DFT results

tungsten dinitride (WN₂) (#227) by PBEsol → wavenumber of the lowest-lying optical phonon at the Brillouin zone centre (negative if imaginary) 80.73 cm-1
AlN (F-43m), +1.2% shear strain between [001] and [110] by PET-OMAD-S (machine-learned potential) → wavenumber of the lowest-lying optical phonon at the Brillouin zone centre (negative if imaginary) 643.0 cm-1